Simulation summary

formula & symmetry & system & method & strain energy per atom [meV per atom] & uniaxial stress (tension positive) [GPa] \\
\hline
Ni$_{3}$P$_{2}$ & P$\bar{4}$m2 & +2% uniaxial strain along [100] & SevenNet-l3i5 (machine-learned potential) & 1.198 & 1.615 \\